GaAlN2 (P3m1), P3m1 atomic arrangement with 50% mixed pairs by revPBE -> energy difference ΔE with respect to the P3m1 arrangement having 33% dissimilar-atom pairs 0.108 meV/atom